Calculated properties

| compound | case | method | remark | interatomic potential at 0.45 Å [eV] | interatomic potential at 0.9 Å [eV] | interatomic potential at 1 Å [eV] |
|---|---|---|---|---|---|---|
| Ag–Hf pair (neutral atoms, isolated) | lowest electronic state found, relative to the separate atoms | scalar-relativistic CCSD(T) | not checked against measurements | 5274.1 | 390.4 | 237.8 |